Computed values

Q: What does r2SCAN+rVV10 give for one CO2 molecule in amorphous-phase TiSi2O6 (site of lowest insertion energy in one supercell, nearest atom of the unperturbed glass 3.13 Å from its center, tightest contact O–Ti 2.54 Å, thermal motion neglected) (remark: a learned potential made the glass; for the intact gas, which may also react with the glass)?
A: The highest harmonic frequency from the guest-only partial Hessian is 2410 cm^-1, the guest harm. vib. freq. (2nd highest, glass fixed) is 1360 cm^-1, the 3rd highest harmonic eigenfrequency of the guest with the glass immobilised is 640 cm^-1, the 4th highest harmonic frequency of the guest (host atoms fixed) is 630 cm^-1, the 5th highest harmonic frequency of the guest (host atoms fixed) is 140 cm^-1 and the 6th highest harmonic frequency of the guest (host atoms fixed) is 120 cm^-1.

Q: What does r2SCAN+rVV10 give for one Ar atom in amorphous-phase As2Se3 (at the transition state in the bottleneck of one simulation cell, centered 1.71 Å from the nearest atom of the unperturbed glass, shortest contact Ar···As 3.07 Å) (remark: a learned potential made the glass; a lower path may be missing; the top is approximate, as no saddle converged)?
A: The highest harmonic frequency from the guest-only partial Hessian is 170 cm^-1 and the guest harm. vib. freq. (2nd highest, glass fixed) is 70 cm^-1.

Task: estimate the r2SCAN+rVV10 result for one N2 molecule in amorphous-phase SnO2 (site of lowest insertion energy in one supercell, nearest atom of the unperturbed glass 2.24 Å from its center, tightest contact N–O 2.39 Å, thermal motion neglected) (remark: a learned potential made the glass; for the intact gas, which may also react with the glass).
Answer: highest harmonic frequency from the guest-only partial Hessian 2450 cm^-1, guest harm. vib. freq. (2nd highest, glass fixed) 340 cm^-1, 3rd highest harmonic eigenfrequency of the guest with the glass immobilised 310 cm^-1, 4th highest harmonic frequency of the guest (host atoms fixed) 250 cm^-1, 5th highest harmonic frequency of the guest (host atoms fixed) 210 cm^-1 and 6th highest harmonic frequency of the guest (host atoms fixed) 150 cm^-1

Task: estimate the r2SCAN+rVV10 result for one H2 molecule in amorphous-phase Na2Si2O5 (site of lowest insertion energy in one supercell, nearest atom of the unperturbed glass 2.47 Å from its center, tightest contact H–O 2.36 Å, thermal motion neglected) (remark: a learned potential made the glass; bonds of the glass change).
Answer: highest harmonic frequency from the guest-only partial Hessian 4250 cm^-1, guest harm. vib. freq. (2nd highest, glass fixed) 630 cm^-1, 3rd highest harmonic eigenfrequency of the guest with the glass immobilised 590 cm^-1, 4th highest harmonic frequency of the guest (host atoms fixed) 350 cm^-1, 5th highest harmonic frequency of the guest (host atoms fixed) 250 cm^-1 and 6th highest harmonic frequency of the guest (host atoms fixed) 180 cm^-1

Task: estimate the r2SCAN+rVV10 result for one H2O molecule in amorphous GeSe2 (at one cell's lowest site, centred 2.76 Å from the nearest atom of the undisturbed glass, closest contact H to Se 2.35 Å, at rest) (remark: a learned potential made the glass).
Answer: highest harmonic frequency from the guest-only partial Hessian 3700 cm^-1, guest harm. vib. freq. (2nd highest, glass fixed) 3430 cm^-1, 3rd highest harmonic eigenfrequency of the guest with the glass immobilised 1570 cm^-1, 4th highest harmonic frequency of the guest (host atoms fixed) 560 cm^-1, 5th highest harmonic frequency of the guest (host atoms fixed) 400 cm^-1 and 6th highest harmonic frequency of the guest (host atoms fixed) 360 cm^-1

Task: estimate the r2SCAN+rVV10 result for one H2 molecule in amorphous Ta3N5 (at one cell's lowest site, centred 2.44 Å from the nearest atom of the undisturbed glass, closest contact H to N 2.24 Å, at rest) (remark: a learned potential made the glass; for the intact gas, which may also react with the glass).
Answer: highest harmonic frequency from the guest-only partial Hessian 4070 cm^-1, guest harm. vib. freq. (2nd highest, glass fixed) 750 cm^-1, 3rd highest harmonic eigenfrequency of the guest with the glass immobilised 590 cm^-1, 4th highest harmonic frequency of the guest (host atoms fixed) 410 cm^-1, 5th highest harmonic frequency of the guest (host atoms fixed) 320 cm^-1 and 6th highest harmonic frequency of the guest (host atoms fixed) 160 cm^-1

Q: What does r2SCAN+rVV10 give for one NH3 molecule in a-SiOₓ (x = 1.5, Si44O66 model) (site of lowest insertion energy in one supercell, nearest atom of the unperturbed glass 2.84 Å from its center, tightest contact H–O 2.22 Å, thermal motion neglected) (remark: the glass is a bond-switching model)?
A: The 7th highest harmonic frequency of the guest (host atoms fixed) is 470 cm^-1, the 8th highest harmonic frequency of the guest (host atoms fixed) is 380 cm^-1, the 9th highest harmonic frequency of the guest (host atoms fixed) is 200 cm^-1, the 10th highest harmonic frequency of the guest (host atoms fixed) is 160 cm^-1 and the 11th highest harmonic frequency of the guest (host atoms fixed) is 150 cm^-1.

Q: What does r2SCAN+rVV10 give for one N2 molecule in amorphous-phase MgAl2O4 (at one cell's bottleneck, in a ring of 4 Al, 1 Mg and 5 O atoms, centred 1.09 Å from the nearest atom of the undisturbed glass, closest contact N to Mg 2.26 Å, at the transition state) (remark: a learned potential made the glass; bonds of the glass change; a lower path may be missing)?
A: The highest harmonic frequency from the guest-only partial Hessian is 2310 cm^-1, the guest harm. vib. freq. (2nd highest, glass fixed) is 390 cm^-1, the 3rd highest harmonic eigenfrequency of the guest with the glass immobilised is 330 cm^-1, the 4th highest harmonic frequency of the guest (host atoms fixed) is 310 cm^-1 and the 5th highest harmonic frequency of the guest (host atoms fixed) is 240 cm^-1.

Task: estimate the r2SCAN+rVV10 result for one NH3 molecule in amorphous SiOₓ with x = 1.75 (modelled as Si40O70) (at one cell's lowest site, centred 2.29 Å from the nearest atom of the undisturbed glass, closest contact H to O 1.94 Å, at rest) (remark: the glass is a bond-switching model).
Answer: highest harmonic frequency from the guest-only partial Hessian 3530 cm^-1, guest harm. vib. freq. (2nd highest, glass fixed) 3480 cm^-1, 3rd highest harmonic eigenfrequency of the guest with the glass immobilised 3390 cm^-1, 4th highest harmonic frequency of the guest (host atoms fixed) 1640 cm^-1, 5th highest harmonic frequency of the guest (host atoms fixed) 1620 cm^-1 and 6th highest harmonic frequency of the guest (host atoms fixed) 1340 cm^-1